Calculated properties

Crystal, Symmetry, Case, Method, Remark, Result
Co, "P6_3/mmc, no. 194", "tensile axis [0001], superimposed isotropic tension held at 2 GPa, remaining stresses relaxed, with the hydrostatically expanded crystal as the stress and strain reference", RPBE, -, true stress in tension at 1% strain 3.03 GPa; true stress in tension at 2.5% strain 7.27 GPa; true stress in tension at 5% strain 13.3 GPa; true stress in tension at 7.5% strain 18.2 GPa; true stress in tension at 10% strain 22.3 GPa
a-InGaZnO (In:Ga:Zn = 2:1:1), -, "O atom (neighbours Ga at 1.88 Å (which has 4 O), Ga at 2.01 Å (4 O), Zn at 2.07 Å (4 O), In at 2.24 Å (5 O); 2.52 Å from the defect) at an O vacancy (charge +2; the missing O was bonded to 2 Ga and 1 Zn; nearest metals Ga at 1.8 Å, Zn at 1.9 Å, Ga at 2.7 Å, Ga at 2.7 Å and Ga at 3.4 Å)", LAK with a full core hole on r²SCAN geometries, such values missed their lab check; a learned potential made the glass, O K-edge onset energy relative to that of the same atom in the defect-free cell 0.48 eV; shift in the center of gravity of the O K-edge absorption relative to the same atom without the defect -0.44 eV
decomposition of adsorbed Si(CH3)2(OC(CH3)(CHC(CH3)(O))) to adsorbed acetylacetonate and adsorbed Si(CH3)2 on Pt(111), -, acac: acetylacetonate, RPBE//rev-vdW-DF2, -, activation energy (Ea) relative to the adsorbed reactant state 0.47 eV
non-polar orthorhombic (Pbcn) HfO2 with N on 3.12% of the anion sites and F on 3.12% of the anion sites, -, "no external stress, supercell composition Hf32O60N2F2", r2SCAN, not checked against measurements, energy above the polar orthorhombic phase (Pca2_1) 43.5 meV per formula unit
fluorinated wurtzite-phase ZnO(10-10) carrying 11.9 F/nm², -, "surface Zn atom (bonded to 2 F and 2 O, and to F of the adsorbate; 1.3 Å below the adsorbate-free surface's top heavy atom) beside reacted XeF2 (split into FXe (on O) and F (on Zn)), θ = 0.75 nm⁻²", HSE06 ΔSCF on r²SCAN+rVV10 geometries, "its lab check passed, but had no case like this; the surface is metastable, as it has a lower form; its calibration, in a metal, may not carry over; other products may be lower", "Zn 2p3/2 core-level binding energy (CLBE, from the surface's pre-adsorption vacuum level, aligned to one measured peak) 1028.86 eV"
O2 Si1, "P4_12_12, no. 92", "tetragonal α-cristobalite, [100] shear on (010) planes, relaxed in all other stresses", r2SCAN, past the first instability in r2SCAN, strain normal to the shear plane at 56% shear strain -13.8 %
reaction Ru(PhEt)* + O* → Ru* + cyclo[C(CH2CH3)CH(O)CHCHCHCH]* on Ru(10-11), -, PhEt: ethylbenzene, harmonic transition-state theory on optB88-vdW//rev-vdW-DF2, "the same calculation in rev-vdW-DF2 missed its lab check on barriers; the saddle is only one stage's, and another may be higher; DFT didn't follow the whole path", "200 °C forward rate constant per site at unit coverages, log10(k/s⁻¹) -13.4; 300 °C forward rate constant per site at unit coverages, log10(k/s⁻¹) -8.9; 400 °C forward rate constant per site at unit coverages, log10(k/s⁻¹) -5.8; log₁₀(k_−1/s⁻¹), reverse step, per site with θ = 1 for each reacting adsorbate, T = 300 °C 0.0"
N1 V1, "Fm-3m, no. 225", pure shear stress on the (110) plane in the [1-10] direction, r2SCAN, "in r2SCAN the structure is unstable, or nearly so, even before it's strained; run without spin, though a magnetic state lies lower at the highest stress", strain normal to the shear plane at 1.4% shear strain 0.0 %; strain normal to the shear plane at 3.5% shear strain 0.2 %; strain normal to the shear plane at 7% shear strain 0.8 %; strain normal to the shear plane at 10.5% shear strain 1.7 %; strain normal to the shear plane at 14% shear strain 3.0 %; strain normal to the shear plane at 17.5% shear strain 4.6 %